Simulation summary

| Crystal | Symmetry | Case | Method | Lowest ω_opt(Γ) (< 0 if imaginary) [cm⁻¹] |
|---|---|---|---|---|
| Nb3GaC2 | P63/mmc | - | PET-OMAD-S (machine-learned potential) | 63.00 |
| Sc2CoIn | P4/mmm | - | HISS | 127.2 |
| TaCo2B2 | I4/mmm | -2.25% biaxial strain in the (110) plane | r2SCAN | 163.2 |
| Pt5Au | P4/mmm | +1.2% biaxial strain in the (001) plane | BEEF-vdW | 43.68 |